DFT-r2SCAN predicts that tetragonal Ga3Sr5 (space group I4/mcm, No. 140) has a root-mean-square Fermi velocity of 2.54 10⁵ m/s, a plasma frequency along a of 1.82 eV, a plasma frequency along b of 1.82 eV and a plasma frequency along c of 1.39 eV.

r2SCAN+rVV10 predicts that rhombohedral GaNdTe2 (space group R-3m, No. 166) has a bulk modulus of 33 GPa.

DFT-r2SCAN predicts that Tm6Cu16Al7 (space group Fm-3m) has a density of 8.24 g/cm³, an energy above competing phases of -15 meV/atom and a states at Fermi level of 0.45 per eV per atom.

DFT-r2SCAN gives Sc4ZrN5 (space group I4/mmm) a net moment of 0.00 μB/atom.

Meep, on r2SCAN predicts that DyCdGa (space group P-62m) has a wire-grid extinction ratio at 365 nm of 29.8 dB and a wire-grid transmittance at 365 nm of 67 %.

r2SCAN, with HSE06's ε∞ gives monoclinic MnNa2SiO4 (space group Pc, No. 7) a largest coupling of a longitudinal thickness vibration of 9.5 %, a largest longitudinal piezoelectric voltage coefficient of 186.7 mV m/N, a largest harvesting figure e31,f²/ε of 12.7 GPa and a largest coupling of a shear thickness vibration of 17.7 %.

phonons at Γ and the response to a field (r2SCAN) gives orthorhombic AlZnAsSe (space group Pmn2_1, No. 31) (temperature: 900, bands: hse06, carriers: holes, doping: 19) a static permittivity, as AMSET was given it of 10.0 and a polar phonon's effective energy of 35 meV.

r2SCAN0, of the electrons alone, at long wavelengths gives Dy2Ti2O7 (space group Fd-3m) a birefringence of 0.000 and a refractive index of 2.161.